First-principles data

PBEsol predicts that a neutral silicon-on-tin antisite defect (site 2 of 2) in triclinic Sn₂Ge₅Si₅ [P1] (vs. pure elements, 36 atoms/cell) has an energy of formation of -0.35 eV.
MACE-MPA-0 (machine-learned potential) predicts that a neutral C interstitial in Si4GeC3 [P-43m] (32-atom cell, from the pure elements) has an energy of formation of 1.00 eV.
MACE-MPA-0+D3(BJ) (machine-learned potential) predicts that a neutral indium vacancy in rhombohedral Y₂GaInN₄ [R-3m] (vs. pure elements, 32 atoms/cell) has an energy of formation of 2.57 eV.
r²SCAN gives neutral krypton in an interstitial position in trigonal Ge₅Si₃ [P3m1] (supercell of 32 atoms, under silicon-rich conditions) an energy of formation of 6.29 eV.
PET-MAD-S 1.6 (machine-learned potential) predicts that a neutral tungsten vacancy in hexagonal WN [P6₃mc] (supercell of 36 atoms, under tungsten-rich conditions) has an energy of formation of 1.08 eV.
r²SCAN predicts that neutral hydrogen in an interstitial position in triclinic SiO₂ [P1] (supercell of 24 atoms, under silicon-rich conditions) has an energy of formation of 2.27 eV.
PBEsol gives a neutral gallium vacancy (next to 4 Sb) in triclinic In₂Ga₂AsSb₃ [P1] (vs. pure elements, 32 atoms/cell) an energy of formation of 2.02 eV.
MACE-MPA-0 (machine-learned potential) gives a neutral selenium vacancy (next to 3 Ge and 3 Sn) in rhombohedral SnGe₃Se₂Te₂ [R3m] (vs. pure elements, 32 atoms/cell) (remark: doubtful: it includes the strain energy of another functional's geometry) an energy of formation of 1.64 eV.
MACE-MPA-0+D3(BJ) (machine-learned potential) gives a neutral yttrium vacancy (site 1 of 2) in rhombohedral Sc₂Y₂AlN₅ [R3m] (vs. pure elements, 30 atoms/cell) an energy of formation of 7.36 eV.
optB88-vdW gives a neutral palladium-on-selenium antisite defect in monoclinic PdSeS [P2₁/c] (vs. pure elements, 24 atoms/cell) an energy of formation of 0.99 eV.
LDA predicts that a neutral platinum vacancy in rhombohedral PtHg₂GaPb₂ [R-3m] (vs. pure elements, 24 atoms/cell) (remark: doubtful: it includes the strain energy of another functional's geometry) has an energy of formation of 1.06 eV.
LDA predicts that a neutral sodium vacancy in cubic NaAg₂ [Fd-3m] (supercell of 24 atoms, under sodium-rich conditions) (remark: doubtful: it includes the strain energy of another functional's geometry) has an energy of formation of 1.64 eV.
PBE gives neutral interstitial oxygen in monoclinic Al₄SiO₈ [C2/m] (vs. pure elements, 26 atoms/cell) an energy of formation of 2.25 eV.
r²SCAN gives a neutral Pb interstitial in Pb2HfTiO6 [Pmm2] (30-atom cell, from the pure elements) (remark: doubtful: it includes the strain energy of another functional's geometry) an energy of formation of 7.36 eV.
MACE-MPA-0 (machine-learned potential) gives a neutral barium vacancy in cubic Ba₂ZrNbO₆ [Fm-3m] (vs. pure elements, 30 atoms/cell) an energy of formation of 1.90 eV.
MACE-MPA-0 (machine-learned potential) gives a neutral chlorine vacancy in trigonal Mg₂PCl [P3m1] (vs. pure elements, 36 atoms/cell) an energy of formation of 3.84 eV.
PBEsol predicts that a neutral indium vacancy in tetragonal Ag₂InGaS₄ [I-4] (vs. pure elements, 32 atoms/cell) (remark: doubtful: it includes the strain energy of another functional's geometry) has an energy of formation of 4.31 eV.
revPBE predicts that a neutral aluminum-on-indium antisite defect in tetragonal InGaAl₂N₄ [P-42m] (vs. pure elements, 32 atoms/cell) (remark: doubtful: it includes the strain energy of another functional's geometry) has an energy of formation of -3.28 eV.
MACE-MPA-0+D3(BJ) (machine-learned potential) predicts that a neutral antimony-on-bismuth antisite defect in rhombohedral In₂SbBi [R3m] (biaxially strained by +0.8% in the (0001) plane ({111} in cubic notation), cell of 28 atoms, elemental reference states) has an energy of formation of -0.30 eV.
PBE gives a neutral gallium vacancy in cubic GaAl₃N₄ [P-43m] (vs. pure elements, 32 atoms/cell) (remark: doubtful: it includes the strain energy of another functional's geometry) an energy of formation of 7.05 eV.
PBE predicts that a neutral titanium-on-strontium antisite defect in tetragonal Sr₂ZrTiO₆ [I4/m] (vs. pure elements, 30 atoms/cell) has an energy of formation of 2.79 eV.
PBEsol gives a neutral phosphorus-on-arsenic antisite defect in trigonal In₃P₂As [P3m1] (vs. pure elements, 24 atoms/cell) an energy of formation of -0.05 eV.
LDA predicts that a neutral zirconium vacancy (15-fold site) in monoclinic Zr₆P₂O [C2/m] (vs. pure elements, 27 atoms/cell) (remark: doubtful: it includes the strain energy of another functional's geometry) has an energy of formation of 3.31 eV.
PBEsol+D3 gives a neutral phosphorus vacancy in tetragonal AlPS₂Se₂ [P-4] (vs. pure elements, 24 atoms/cell) (remark: doubtful: it includes the strain energy of another functional's geometry) an energy of formation of 3.88 eV.